Formula & Space group & Method & Remark & Result \\
\hline
monoclinic V2Al3 & C2/m, monoclinic & HSE06 & - & softest optical mode frequency at q = 0 (negative if unstable) 192.6 1/cm \\
RhPdZnAl & P4mm & MACE-MPA-0 (machine-learned potential) & - & softest optical mode frequency at q = 0 (negative if unstable) 107.7 1/cm \\
tetragonal Zr2PdGa & P4/mmm, tetragonal & SevenNet-l3i5 (machine-learned potential) & doubtful: it relaxed to a cell whose proportions differ from the given one's by over 8% & softest optical mode frequency at q = 0 (negative if unstable) 66.58 1/cm \\
tetragonal LaOBr & P4/nmm, tetragonal & HSE06 & doubtful: it relaxed to a cell whose proportions differ from the given one's by over 8% & softest optical mode frequency at q = 0 (negative if unstable) 74.44 1/cm \\
monoclinic Na2Pb2S3 & C2/m, monoclinic & LC-ωPBE & - & softest optical mode frequency at q = 0 (negative if unstable) -40.68 1/cm \\
cubic Cs2RbPF6 & Fm-3m, cubic & SOGGA & - & softest optical mode frequency at q = 0 (negative if unstable) -157.5 1/cm; average high-frequency dielectric constant 2.595; zero-frequency electronic refractive index (directional average) 1.611; optical anisotropy Δn (ne − no) 0.000 \\
hexagonal Zr3PdAl3Ge2 & P-62m, hexagonal & PBEsol & - & softest optical mode frequency at q = 0 (negative if unstable) 84.60 1/cm \\
tetragonal K2NaLuF6 & I4/m, tetragonal & SevenNet-l3i5 (machine-learned potential) & - & softest optical mode frequency at q = 0 (negative if unstable) -44.85 1/cm \\